First-principles data

Formula & Case & Method & Remark & Net Ir growth per cycle (100 °C) [atoms/nm²] \\
\hline
thermal ALD of Ir on Ir(211) using IrF$_6$ and SiH$_4$ & doses: 10 Pa for 2 s then 100 Pa for 10 s, with 5 s purges & a mean-field microkinetic model on rev-vdW-DF2 (worse than guessing on published processes) & this model missed its lab check; every site acts as a step edge in the model; some by-products' volatility is assumed; by-products leave only because the model's crowding weakens their binding; self-limited growth & 3.5 \\